Computed values

K2NaFeO2 [P4/nmm] by r²SCAN -> net magnetization 0.0 μB per atom